Simulation summary

crystal	system	method	remark	result
clean TiN(100)	tetrakis(dimethylamido)hafnium adsorbed on a full inhibitor layer of pyridine (bound by pyridine → C5H4N* + ½ H2; 4.5 per nm²), less one molecule per cell,, 1.78 nm² surface unit cell, gas-phase pressure of 10 Pa	transition-state theory on optB88-vdW//r2SCAN+rVV10	not checked against measurements; its electronic state is in doubt; with estimated vibrations	log10 θ_eq of the intact molecule at 250 °C, neglecting reactions -7.7
non-crystalline Ga-Zn oxide of metal composition Ga:Zn = 5:1	Ga atom (bonded to 4 O; 3.75 Å from the defect) at an O vacancy holding one H (charge -1; as H on metal; the missing O was bonded to 3 Ga; nearest metals Ga at 1.3 Å, Ga at 2.0 Å, Ga at 2.4 Å, Ga at 3.0 Å and Ga at 3.5 Å)	r2SCAN	such values missed their lab check; a learned potential made the glass; metals trap two of the electrons, and in HSE06 such forms are almost never as stable as charge +1	quadrupole interaction constant C_Q of the ⁷¹Ga nucleus -8.5 MHz; EFG asymmetry parameter η 0.68
the reaction CCHCHCHO* → CCHCCHO* + H* on Mo(321)	-	optB88-vdW//rev-vdW-DF2	the same calculation in rev-vdW-DF2 missed its lab check	activation energy from the adsorbed reactant 0.55 eV
a-InGaZnO4 at a low density of 4.75 g/cm³	Ga atom (bonded to 4 O at 1.77 to 1.91 Å), pristine, quenched model 4	LAK on r2SCAN geometries	such values missed their lab check; a learned potential made the glass	quadrupole interaction constant C_Q of the ⁷¹Ga nucleus -25.0 MHz